We ran ωB97X-D3(BJ) on gaseous Ru(allyl)Cl(CO)2⁺ (doublet, cation of: (allyl)dicarbonylchlororuthenium) and found that its Hirshfeld spin population on the allyl ligand is 0.11, its net Hirshfeld spin population at the Cl site is 0.29, its min. Hirshfeld spin on one CO ligand is -0.01 and its maximum Hirshfeld spin population on a single CO ligand is 0.06.